First-principles data

[r2SCAN] largely disordered Lu₃Zn/amorphous Al₂O₃ interface (remark: a learned potential made the glass; this method failed its lab check): eWF = 3.138 eV
[r2SCAN] crystalline HfC/amorphous HfSiO₄ interface (remark: a learned potential made the glass; this method failed its lab check): eWF = 4.546 eV
[r2SCAN] crystalline PdRu/amorphous HfSiO₄ interface, with 4.5 O/nm² at the interface (remark: a learned potential made the glass; this method failed its lab check): eWF = 5.750 eV
[r2SCAN] crystalline MoNi on amorphous HfSiO4 with 2 O/nm² between them (remark: a learned potential made the glass; this method failed its lab check): eWF = 4.485 eV
[r2SCAN] Co₃Os/amorphous HfSiO₄ interface (remark: a learned potential made the glass; this method failed a lab check: effective work function on HfO₂): eWF = 4.476 eV
[r2SCAN] Al₃Zn/amorphous ZrO₂ interface (remark: a learned potential made the glass; this method failed a lab check: effective work function on HfO₂): eWF = 3.686 eV
[r2SCAN] largely disordered RuZr/amorphous HfSiO₄ interface, with 2 O/nm² at the interface (remark: a learned potential made the glass; this method failed its lab check): eWF = 4.145 eV
[r2SCAN] Bi₃Ta/amorphous Al₂O₃ interface (remark: a learned potential made the glass; this method failed a lab check: effective work function on HfO₂): eWF = 4.497 eV
[r2SCAN] Bi₃Tc/amorphous Al₂O₃ interface (remark: a learned potential made the glass; this method failed a lab check: effective work function on HfO₂): eWF = 4.273 eV
[r2SCAN] IrRu/amorphous SiO₂ interface (remark: a learned potential made the glass): eWF = 4.558 eV, work function of the separated electrode = 4.800 eV, work of separation W_sep without relaxation = 0.742 J m-2
[r2SCAN] ScTi on amorphous ZrO2 (remark: a learned potential made the glass; this method failed a lab check: effective work function on HfO₂): eWF = 3.655 eV
[r2SCAN] HfPd/amorphous SiO₂ interface (remark: a learned potential made the glass): eWF = 3.993 eV, work function of the separated electrode = 3.864 eV
[r2SCAN] TiSi₃/amorphous ZrO₂ interface (remark: a learned potential made the glass; this method failed a lab check: effective work function on HfO₂): eWF = 4.024 eV
[r2SCAN] largely disordered Hf₃Cu/amorphous Al₂O₃ interface, with 2 O/nm² at the interface (remark: a learned potential made the glass; this method failed its lab check): eWF = 3.751 eV
[r2SCAN] crystalline MoTaN₂/amorphous HfSiO₄ interface, with 4.5 O/nm² at the interface (remark: a learned potential made the glass; this method failed its lab check): eWF = 5.092 eV
[r2SCAN] crystalline NbPt on amorphous Al2O3 with 7 O/nm² between them (remark: a learned potential made the glass; this method failed its lab check): eWF = 4.991 eV
[r2SCAN] crystalline Cr₃Be/amorphous Al₂O₃ interface (remark: a learned potential made the glass; this method failed its lab check): eWF = 4.233 eV
[r2SCAN] crystalline Nb₃Zn/amorphous ZrO₂ interface (remark: a learned potential made the glass; this method failed its lab check): eWF = 3.598 eV
[r2SCAN] largely disordered LaRu on amorphous HfO2 with 7 O/nm² between them (remark: a learned potential made the glass; this method failed its lab check): eWF = 3.392 eV
[r2SCAN] Nb₃Ni/amorphous ZrO₂ interface (remark: a learned potential made the glass; this method failed a lab check: effective work function on HfO₂): eWF = 4.038 eV
[r2SCAN] crystalline HfNbC2 on amorphous Al2O3 with 2 O/nm² between them (remark: a learned potential made the glass; this method failed its lab check): eWF = 5.551 eV
[r2SCAN] Sr₃Hf/amorphous SiO₂ interface (remark: a learned potential made the glass): eWF = 2.953 eV, work function of the separated electrode = 2.532 eV
[r2SCAN] Al₃Ag/amorphous Al₂O₃ interface (remark: a learned potential made the glass; this method failed a lab check: effective work function on HfO₂): eWF = 3.782 eV
[r2SCAN] largely disordered Ba3Lu on amorphous ZrO2 with 4.5 O/nm² between them (remark: a learned potential made the glass; this method failed its lab check): eWF = 3.462 eV